compound & system & functional & remark & activation barrier with respect to the separately adsorbed reactants [eV] \\
\hline
reaction Ru(acac)* + O* → Ru* + CH3C(O)2CHC(CH3)O* on Ru(10-15) & acac: acetylacetonate & r2SCAN+rVV10//rev-vdW-DF2 & the same calculation in rev-vdW-DF2 missed its lab check; a much lower path may exist & 2.77 \\
the reaction MoCl2* + H* → MoCl* + HCl* on Mo(110) & - & RPBE//rev-vdW-DF2 & probably too high; only an estimate, as no saddle converged & 2.43 \\